DFT results

With PBE0, we obtain for CaFe2O4-type strontium indate ((001) in-plane biaxial strain of -0.8%) a theoretical bandgap of 4.28 eV. In the lab, unstrained SrIn2O4 (tunnel structure, Pnma) shows a band gap of 3.6 eV.
Calculations on Rb6Au4BrCl in I4/mmm with GW (G0W0 from r2SCAN) yield a theoretical bandgap of 2.26 eV.
With DFT-HSE06, we obtain for CdLuNO in Pmma a theoretical bandgap of 1.66 eV.
Calculations on ZrV4W in F-43m (constrained to the TiV4W lattice) with r2SCAN+SOC yield a theoretical bandgap of 0.00 eV.
Calculations on CoGeSTe in Cm (constrained to the SnGeSTe lattice) with DFT-PBEsol yield a theoretical bandgap of 0.00 eV.
With r2SCAN+D3(BJ), we obtain for LuScGe2O7 in C2 a theoretical bandgap of 4.75 eV.
Calculations on RbIBr2 (rubidium dibromoiodide) in R-3m with HISS yield a theoretical bandgap of 3.21 eV.
With DD-RSH-CAM, we obtain for Sr2BiSbO6 in R-3 (at a pressure of 8 GPa) a theoretical bandgap of 4.31 eV.
With DFT-r2SCAN, we obtain for Ge3As4 in P-43m (constrained to the Sn3As4 lattice) (remark: doubtful: the gap is so narrow that the bands may be crossed or inverted) a theoretical bandgap of 0.07 eV.
Calculations on ScI3 (scandium iodide) in R-3 ((0001) in-plane biaxial strain of -1.5%) with rVV10 yield a theoretical bandgap of 1.74 eV.
Calculations on Cs3ScF6 in I4/m with DFT-HSE06 yield a theoretical bandgap of 8.43 eV.
With DFT-HSE06, we obtain for Ba2AgAsO6 in I4/m a theoretical bandgap of 1.66 eV.
With rev-vdW-DF2, we obtain for Al2TaC3 in P-3m1 a theoretical bandgap of 0.00 eV.
With DFT-HSE06, we obtain for Cs2TlVSe4 in I-42m a theoretical bandgap of 2.50 eV.
Calculations on ilmenite-type sodium manganese trichloride ((11-20) biaxial strain, ε∥ = +3%, ε⊥ = 0) with DFT-HSE06 yield a theoretical bandgap of 5.01 eV.
With evGW@r2SCAN, we obtain for Rb2SnBrI3 in Immm a theoretical bandgap of 2.10 eV.